Computed values

LDA on r2SCAN+rVV10 geometries predicts that a free-standing (101) film of 8 cation layers cut from polar orthorhombic (Pca21) Hf0.5Zr0.5O2 (polar axis c, Hf and Zr in alternate planes, at +1.5% biaxial strain, with 1 × (OH⁻ added on the positive face and H⁺ added on the negative face) per 38 Å² cell) (remark: not checked against measurements) has a surface energy (mean of both faces, relative to the equally strained crystal and free H2O at 0 K) of 1.33 J/m², an energy relative to unstrained bulk monoclinic (P21/c) phase and free H<sub>2</sub>O at 0 K of 471.8 meV per cation and a parent-crystal energy at the film's strain, referenced to the bulk monoclinic P21/c phase at zero strain of 79.1 meV per cation. DD-RSH-CAM predicts that a manganese atom occupying a germanium lattice site in rutile GeO<sub>2</sub> in P4<sub>2</sub>/mnm, No. 136 (remark: this method missed its lab check on levels) has an emission FWHM at 300 K for electron capture in charge state 0 of 0.84 eV.